According to DFT (r2SCAN), Ti segregated at the fcc Al Σ5 (210)[001] symmetric tilt GB (substitutional at Al site, 5.61 solute atoms/nm²) (remark: the solute changed the boundary's structure) has a closest Ti-Al approach of 2.72 angstrom and a grain boundary expansion relative to the clean boundary, measured along the boundary normal of -0.20 angstrom.